Simulation summary

Compound; Case; Method; Remark; Mean length of the stretching bonds [Å]
otherwise hydrogen-covered silicon (110) face; band of the Si-H stretch of SiH bonded to three Si (one mode per cell) at the reacting site after the step SiH2Cl2(g) → SiHCl2* + H* (at two bonded surface atoms (bare Ge and bare Ge)), 1.3 nm² cell; GGA-PBEsol; the product may have lower forms; 1.506